Calculated properties

Cl-covered Si(001)-2×1, reaction H2(g) + Cl* → H* + HCl(g) (exchange with a surface group; the two bonds swap partners) at a surface Ge atom next to Ge, 2.36 nm² cell / r2SCAN+rVV10 / transition-state interatomic distance of the H–Ge bond made in the reaction 1.82 Å / transition-state interatomic distance of the H–Cl bond made in the reaction 1.83 Å / transition-state interatomic distance of the H–H bond broken in the reaction 0.86 Å / d(Ge–Cl) at the TS (bond cleaved) 2.84 Å / νi(TS), lower bound 593 1/cm
Ge(001)-2x1:Br, reaction H2(g) + Br* → H* + HBr(g) (exchange with a surface group; the two bonds swap partners) at a surface Ge atom, 2.56 nm² slab cell / r2SCAN+rVV10 / transition-state interatomic distance of the H–Ge bond made in the reaction 1.82 Å / transition-state interatomic distance of the H–Br bond made in the reaction 1.95 Å / transition-state interatomic distance of the H–H bond broken in the reaction 0.87 Å / d(Ge–Br) at the TS (bond cleaved) 2.99 Å / νi(TS), lower bound 571 1/cm